Li₄ZrTiO₆ (space group C2, no. 5) by DFT-r2SCAN -> mixing enthalpy with respect to C2/c Li₂TiO₃ and C2/c Li₂ZrO₃ 5.788 meV per atom
Co₄PdSe₈ (space group I4̄m2, no. 119), neutral vacancy on the Co sublattice (V_Co), 26-atom cell, μ_i = μ_i(pure element) by r²SCAN+rVV10 (remark: doubtful: it includes the strain energy of another functional's geometry) -> E_form 2.24 eV
AgAuCuSn (space group P3m1) by DFT-PBEsol -> V/N 19.2 Å^3/atom
ordered AlP₀.₂Sb₀.₈ (space group Cm, no. 8), As on the P site (As_P), 1 out of 5 by DFT-PBEsol -> ΔE_sub 0.14 eV
2H-YCuO₂ (space group P6₃/mmc, no. 194), (112̄0) facet, 3.5 Å slab by r²SCAN+D3(BJ) (remark: doubtful: it includes the strain energy of another functional's geometry) -> surface energy 1.07 J/m2
TiNiGe2 (space group P4/nmm) by MACE-MPA-0 (machine-learned potential) -> compression modulus 121 GPa
La₂Lu₂Te₂SeS (space group P2/m, no. 10) by r²SCAN+SOC -> electronic DOS in a window of about ±0.4 eV centered on the Fermi energy 0.428 states/eV per atom
HgBiAs (space group P3m1, no. 156), (112̄0) facet, 6.1 Å slab by DFT (LDA) -> EA 4.16 eV
AgCu₂, (112̄0) slab, roughly 8 Å in thickness, a {211} face of the cubic parent, outermost silver substituted with aluminum by HISS (remark: doubtful) -> work function 4.25 eV
Sc₃Ir₂Zn (space group P4/mmm, no. 123), (101) facet, 9.1 Å slab by DFT-HSE06 (remark: doubtful) -> electronic DOS in a window of about ±0.2 eV centered on the Fermi energy 0.446 states/eV per atom
HfTa3C4 (space group I4/mmm), V substituting for Ta (site 1 of 2), 1 in 12 by DFT (LDA) -> electronic DOS in a window of about ±0.4 eV centered on the Fermi energy 0.308 states/eV per atom
MgBePb2P4 (space group I-4) by DFT (LDA) -> V/N 22.5 Å^3/atom